CuAu (101) deposited on ZrO₂ (001) (tetragonal zirconia structure); r2SCAN+rVV10 (remark: this method failed a lab check: a work of adhesion's change between two substrates); work of separation 0.81 J/m²; work of adhesion (at most twice the metal's surface energy) 0.81 J/m²; contact angle 115 degrees
Sr (0001) [P6₃/mmc] covered by HfSi (210) [Pnma]; r2SCAN+rVV10; work of separation 1.52 J/m²; shortest distance across 2.97 Å; contact potential 1.38 eV
Fd-3m HfW2(110) on Fm-3m Cs2PbCl6(110); r2SCAN+rVV10 (remark: this method failed a lab check: work of separation); work of separation 1.99 J/m²
SrSi₆N₈ (010) [Imm2] covered by MgNb₂O₆ (110) [Pbcn]; r2SCAN+rVV10; work of separation 1.51 J/m²; shortest distance across 1.66 Å; interface dipole -0.32 eV
Mg (0001) deposited on N-ended Ta₂N (112̄1) (ε-Fe2N type); r2SCAN+rVV10; work of separation 1.89 J/m²; work of adhesion (at most twice the metal's surface energy) 1.33 J/m²; contact angle 0 degrees; spacing 1.35 Å
Tl(0001) on NiGe(011) (MnP structure); r2SCAN+rVV10; work of separation 1.30 J/m²; work of adhesion (at most twice the metal's surface energy) 0.94 J/m²; contact angle 0 degrees; spacing 1.99 Å
Si₃Ge (110) [P4̄m2] [diamond structure (100)] covered by Nb₃Si₂ (100) [P4/mbm]; r2SCAN+rVV10 (remark: this method failed a lab check: work of separation); work of separation 3.11 J/m²
RuAl (110) deposited on TaC (110) (rock salt type); r2SCAN+rVV10; work of separation 4.22 J/m²; work of adhesion (at most twice the metal's surface energy) 4.22 J/m²; contact angle 56 degrees; spacing 1.89 Å
BaMg₂Bi₂ (0001) [P3̄m1] covered by YOF (0001) [R3̄m]; r2SCAN+rVV10; work of separation 0.39 J/m²; shortest distance across 2.04 Å; interface dipole -1.17 eV
Cmcm V2B3(010) on P63mc AlN(10-10); r2SCAN+rVV10 (remark: this method failed a lab check: work of separation); work of separation 2.79 J/m²
KLaO₂ (101̄4) [R3̄m] covered by K₂PtS₂ (011) [Immm]; r2SCAN+rVV10; work of separation 0.39 J/m²; shortest distance across 2.81 Å; interface dipole 0.01 eV
Bi₄Ge₃O₁₂ (110) [I4̄3d] covered by GaN (110) [F4̄3m]; r2SCAN+rVV10; work of separation 1.55 J/m²; shortest distance across 1.86 Å; interface dipole 0.75 eV
Pnma TiSi(001) on P21/c LaTaO4(011); r2SCAN+rVV10 (remark: this method failed a lab check: work of separation); work of separation 1.31 J/m²
ZnS (0001)A [P6₃mc] [4H polytype] covered by TiW (111) [Fd3̄m] [bcc (111)]; r2SCAN+rVV10 (remark: this method failed a lab check: work of separation); work of separation 2.34 J/m²
Pm-3m CsBr(110) on Fm-3m CaF2(110); r2SCAN+rVV10; work of separation 0.32 J/m²; shortest distance across 2.92 Å; interface dipole -0.07 eV
Ga (010) deposited on ZrO₂ (001) (baddeleyite structure); r2SCAN+rVV10 (remark: this method failed a lab check: a work of adhesion's change between two substrates); work of separation 0.91 J/m²; work of adhesion (at most twice the metal's surface energy) 0.91 J/m²; contact angle 108 degrees